With HSE06, we obtain for an O vacancy near the interface of SiO2 on Si(111) (3.8 Å into the amorphous SiO2 from interface 2, at a site bonded to 2 Si) (remark: one site in one model; one charge is only metastable; this method missed its lab check) a (+1/0) charge transition level above the VBM of amorphous SiO$_{2}$ of 2.05 eV and a thermodynamic transition level (+1/0), energy below the conduction band minimum of amorphous SiO$_{2}$ of 5.42 eV.